Calculated properties

Formula & Space group & System & Functional & E$_{form}$ [eV atom⁻¹] \\
\hline
Ba2AuBi & Fm-3m & - & r²SCAN+rVV10 & -1.03 \\
Ag$_{2}$SnSeS$_{2}$ & Cc, No. 9 & - & DFT-r2SCAN & -0.31 \\
BaSc$_{2}$(SO$_{3}$)$_{4}$ & P-1, No. 2 & - & r²SCANh & -2.26 \\
Nd2Co3Al9 & Cmcm & - & DFT-r2SCAN & -0.49 \\
CeOs$_{4}$B$_{4}$ & P4$_{2}$/n, No. 86 & - & DFT-r2SCAN & -0.47 \\
LuAM (Lu$_{4}$Al$_{2}$O$_{9}$) & - & - & DFT-HSE06 & -3.49 \\
Mn$_{6}$Si$_{2}$B & P-62m, No. 189 & without spin polarization & DFT-r2SCAN & 0.07 \\
Ti$_{4}$ZnGa$_{3}$ & Fmmm, No. 69 & - & DFT-r2SCAN & -0.47 \\